α-aluminium oxide, Ta at the Al position (Ta_Al), total magnetic moment 3 μB for q = -1 and 2 μB for q = -2 by r2SCAN (remark: such energies were too low in their lab check) -> vertical electron photoionization energy of the defect in charge state -2 2.52 eV, vertical emission energy for radiative capture of a hole by the defect in charge state -2 4.63 eV
2H-WSe2 (space group P63/mmc), Cl on Se's site, net spin 0 μB at charge +1 and 1 μB at charge 0 by HSE06 (remark: such energies were too low in their lab check) -> vertical electron photoionization energy of the defect in charge state 0 0.63 eV, vertical emission energy for radiative capture of a hole by the defect in charge state 0 0.81 eV
diamond cubic silicon (space group Fd3̄m, cubic), defect pair of a substitutional C impurity and a substitutional C impurity (C_Si–C_Si), total magnetic moment 1 μB for q = -1 and 0 μB for q = -2 by r2SCAN (remark: the pair isn't bound at some charges; such energies were too low in their lab check) -> vertical electron photoionization energy of the defect in charge state -2 0.12 eV, vertical emission energy for radiative capture of a hole by the defect in charge state -2 0.65 eV
monoclinic gallia, Ca at the Ga position (Ca_Ga), at the Ga site with 6 O neighbors (average distance 2.00 Å), spin moment 2 μB in the +1 charge state and 1 μB in the 0 charge state, with the 0 charge state in a metastable structure by HSE06 (remark: the host also self-traps holes; such energies were too low in their lab check) -> vertical absorption energy for exciting a valence band electron to the defect at charge +1 1.69 eV
monoclinic zirconium oxide, Ga at the Zr position (Ga_Zr), μ_tot(q = +1) = 2 μB, μ_tot(q = 0) = 1 μB, q = +1 in a metastable atomic configuration by HISS (remark: the same atoms are lower as another defect; the host also self-traps holes; such values missed their lab check) -> vertical absorption energy for exciting a valence band electron to the defect at charge +1 2.36 eV
bixbyite scandium(III) oxide, Zr at the Sc position (Zr_Sc), at the Sc site with 6 O neighbors (average distance 2.12 Å), spin moment 1 μB in the 0 charge state and 0 μB in the -1 charge state by HSE06 (remark: one charge is never the lowest (negative U); such energies were too low in their lab check) -> vertical electron photoionization energy of the defect in charge state -1 1.57 eV, vertical emission energy for radiative capture of a hole by the defect in charge state -1 4.14 eV
C-type yttrium(III) oxide, Sn at the Y position (Sn_Y), at the Y site with 6 O neighbors (average distance 2.28 Å), spin moment 0 μB in the -1 charge state and 1 μB in the -2 charge state by r2SCAN (remark: one charge is never the lowest (negative U); such energies were too low in their lab check) -> vertical electron photoionization energy of the defect in charge state -2 1.41 eV
hexagonal lanthanum(III) oxide, Ni at the La position (Ni_La), μ_tot(q = -1) = 2 μB, μ_tot(q = -2) = 1 μB, q = -2 in a metastable atomic configuration by HISS (remark: it has rearranged away from the named sites; such values missed their lab check) -> vertical electron photoionization energy of the defect in charge state -2 3.22 eV